First-principles data

Y2Zn in I4/mmm by r2SCAN → reflectance (450 nm) 49 %, reflectance (550 nm) 47 %, reflectance (633 nm) 49 %, reflectance (650 nm) 50 %
La2Ir4GaGe3 in #115 by r2SCAN → elastic constant (C11) 209 GPa, elastic constant (C12) 141 GPa, elastic constant (C13) 126 GPa, elastic constant (C33) 230 GPa, elastic constant (C44) 61.8 GPa, elastic constant (C66) 40.2 GPa
In4Sb2S9 in #165 by r2SCAN → distance to the next valence band 0.08 eV
CaYAgSe2S in #63 by HSE06 → computed least direct gap 2.60 eV, computed band gap with spin-orbit coupling 2.19 eV
Sr2BiRuO6 in #14 by r2SCAN → computed band gap 0.74 eV
InHS in #12 by r2SCAN+rVV10 → hole density of states mass 5.1 m_e, effective density of valence states at 300 K 2.9e+20 per cm³, distance to the next valence band 0.86 eV
C24H30Fe4O14 in #2 by r2SCAN+rVV10 → bulk over shear modulus 1.72, longitudinal sound speed 5.00 km/s, transverse sound speed 2.86 km/s, mean sound speed 3.18 km/s, Debye temperature 457 K, minimum lattice thermal conductivity 1.4 W/(m K)
CePt2B in #180 by r2SCAN → unscreened plasma energy of free electrons 2.29 eV, least unscreened plasma energy over polarisations 1.95 eV, lowest plasmon 11.94 eV, sunlight absorbed by an opaque piece 47 %, daylight through a 10 nm film 29 %, width of hyperbolic range 0.00 eV
CePdIn4 in Cmcm by r2SCAN → nearest neighbours (Pd–In) 2.64 Å, nearest neighbours (In–In) 2.96 Å, nearest neighbours (Ce–In) 3.19 Å
Tl2AgUBr8 in P2/m by r2SCAN+U → distance to the next valence band of its spin 0.07 eV
RbAgC2 in #123 by r2SCAN → distance to the next valence band 0.00 eV
RuRh5B4 in #12 by r2SCAN → states at the Fermi level per eV per atom of its element (Ru 4d) 0.83, states at the Fermi level per eV per atom of its element (Rh 4d) 0.84, states at the Fermi level per eV per atom of its element (B 2p) 0.092
CsRb2K3Cl6 in C2/m by r2SCAN+rVV10 → computed band gap 5.57 eV
KSrMoF6 in #163 by r2SCAN+U → electron density of states mass 0.37 m_e, effective density of conduction states at 300 K 5.7e+18 per cm³, distance to the next conduction band of its spin 1.04 eV, distance to the conduction bottom of the other spin 0.16 eV, hole density of states mass 21 m_e, effective density of valence states at 300 K 2.4e+21 per cm³
CaBiTi(PO4)3 in #161 by r2SCAN → field gradient Vzz (P) 3.05 ×10²¹ V/m², field gradient's asymmetry (P) 0.64
V5Cu in #65 by r2SCAN → electrons per atom (filled shells, V 3d) 4.0, band centre from the Fermi level (filled shells, V 3d) -1.56 eV, electrons per atom (filled shells, Cu 3d) 9.6, band centre from the Fermi level (filled shells, Cu 3d) -3.61 eV
SrAl2O(BO3)2 in R32 by r2SCAN shifted to the HSE06 gap → refractive index at long wavelengths 1.52, electronic permittivity 2.32, refractive index at 589 nm 1.54, birefringence at long wavelengths 0.041, birefringence at 589 nm 0.043, Abbe number 71
Sr3AsBrCl2 in #123 by HSE06 → computed least direct gap 2.25 eV, computed band gap with spin-orbit coupling 2.21 eV
Cs3Y2PaS6 in C2/m by r2SCAN+rVV10 → computed band gap with spin-orbit coupling 0.00 eV
Cu2HgSnTeSe3 in Cm by HSE06 with spin–orbit coupling → electron mass in the lightest direction 0.054 m_e, electron mass in the heaviest direction 0.060 m_e, electron density of states mass 0.045 m_e, effective density of conduction states at 300 K 2.4e+17 per cm³, hole mass 0.53 m_e, hole mass in the lightest direction 0.33 m_e
Sc2AgSi3 in #69 by r2SCAN → field gradient Vzz (Ag) 3.87 ×10²¹ V/m², field gradient's asymmetry (Ag) 0.28
CePdAl in P-62m by r2SCAN → electrons per atom (filled shells, Al 3p) 2.1, band centre from the Fermi level (filled shells, Al 3p) -2.32 eV
Pr2MoO6 in #142 by r2SCAN → shear modulus 50.4 GPa, Young's modulus 131 GPa, Poisson ratio 0.30, density 5.97 g/cm³, hydrostatic bulk modulus 109 GPa, universal anisotropy index 0.10
BaSrFe2O6 in #123 by r2SCAN+U (remark: metallic, and in good metals electrons carry most of the heat) → bulk over shear modulus 1.60, longitudinal sound speed 6.91 km/s, transverse sound speed 4.03 km/s, mean sound speed 4.47 km/s, Debye temperature 583 K, minimum lattice thermal conductivity 1.6 W/(m K)